First-principles data

crystal	space group	case	method	remark	result
cubic tungsten (W)	No. 229	substitutional Zr on the W site at the 1/2⟨111⟩ 71° mixed dislocation, 1/2⟨111⟩(110) slip system, dislocation line along ⟨111⟩, one defect every 8.2 Å along the dislocation	GGA-PBEsol	-	shortest interatomic distance to Zr at the core 2.76 Å; Löwdin atomic charge of Zr at the dislocation core 0.00 e; core-centre distance of the minimum-energy site 2.4 Å; ΔV/V (Voronoi) of its most favorable site in the clean core 13.0 %
Zr interstitial in hydrogenated amorphous silicon carbonitride (a-SiCN:H, 39 at.% H)	-	net charge +3, mean of per-cell minimum-energy sites	r²SCAN	this method missed its lab check; the glass is a bond-switching model	separation of the zirconium atom from its closest neighbor 2.07 Å